wurtzite Zn0.67Mg0.33O with S on 8.33% of the anion sites, stress-free, one quasi-random Zn32Mg16O44S4 cell; DFT-r2SCAN (remark: not checked against measurements); thickness-mode electromechanical coupling coefficient kt² 10.4 %
wurtzite-type Zn0.67Mg0.33O containing Si at 4.17% of cation sites and charge-balancing cation vacancies at 4.17% of cation sites, fully relaxed, single Zn28Mg16Si2O48 SQS; DFT-r2SCAN (remark: not checked against measurements); thickness-mode electromechanical coupling coefficient kt² 13.7 %